Computed values

At the r2SCAN level, HfS$_{2}$Se$_{2}$Zr (space group C2, no. 5) (C2 order with 50% unlike pairs) shows a mean atomic volume of 32.2 Å^3/atom.